Calculated properties

| formula | space group | theory | result |
|---|---|---|---|
| Ba1 Cu1 S2 Te1 Y1 | Cmcm | r2SCAN+rVV10 | minimum copper–sulfur bond distance d_min 2.33 Å; minimum copper–tellurium bond distance d_min 2.62 Å; minimum yttrium–sulfur bond distance d_min 2.77 Å; minimum barium–sulfur bond distance d_min 3.17 Å |
| Cl2 F1 O1 Tl5 | Cmc21 | r2SCAN+rVV10 | calculated band gap Eg 1.8 eV |
| Cu3 Ir2 Zn3 | Pmmm | r²SCAN | avg. Bader vol. (Ir) 18.3 Å^3; avg. Bader vol. (Cu) 11.4 Å^3; avg. Bader vol. (Zn) 10.6 Å^3 |
| B2 In1 Rh5 Sr2 | P4/mbm | r²SCAN | density of states at the Fermi level 0.36 per eV per atom |
| Rb2SrTa2O7 | I4/mmm | r²SCAN | minimum tantalum–oxygen bond distance d_min 1.85 Å; minimum strontium–oxygen bond distance d_min 2.76 Å; minimum rubidium–oxygen bond distance d_min 2.86 Å |
| B2 Rh5 Si1 Y2 | P4/mbm | r²SCAN | ε2^inter(0.5 eV) 53; ε2^inter(0.75 eV) 44; ε2^inter(1 eV) 28; ε2^inter(1.25 eV) 22; ε2^inter(1.5 eV) 17; ε2^inter(2 eV) 17 |
| Au3 Pt1 | C2/m | r²SCAN | perceptual lightness L* 81; redness (a*) 2; CIE b* 4; C*ab 4 |
| Bi1 In2 La8 | C2/m | r²SCAN | In 5p electron count per atom (filled states) 2.0; centroid of the occupied In 5p PDOS (EF = 0) -1.34 eV; Bi 6s electron count per atom (filled states) 1.6; centroid of the occupied Bi 6s PDOS (EF = 0) -10.99 eV; Bi 6p electron count per atom (filled states) 3.5; centroid of the occupied Bi 6p PDOS (EF = 0) -2.73 eV |